DFT results

[HSE06] α-quartz silica [P3221], Mg–H defect pair (Mg_Si–H_i), M_tot = 1 μ_B at q = +2, M_tot = 0 μ_B at q = +1 (remark: it has rearranged away from the named sites; the same atoms are lower as another defect; such values missed their lab check): effective phonon energy (charge +2, along the +2/+1 configuration coordinate) = 35 meV, relaxation energy (charge +1, from the geometry of charge +2) = 1.63 eV, Huang Rhys factor (charge +1, from the geometry of charge +2) = 33, effective phonon energy (charge +1, along the +2/+1 configuration coordinate) = 43 meV, emission width at 0 K (electron capture at charge +2) = 0.72 eV
[HSE06 (relaxed in HSE06) + transition-state theory with r²SCAN prefactors] interstitial H in a-InGaZnO4 at a reduced density of 4.75 g/cm³, realization no. 5 of the 168-atom cell (remark: a learned potential made the glass; the activation energy is too high, to judge by measurements): activation energy of the defect's diffusivity (charge +1, 100 to 400 °C) = 1.53 eV, log10 of the diffusivity's Arrhenius prefactor in cm²/s (charge +1, 100 to 400 °C) = -1.1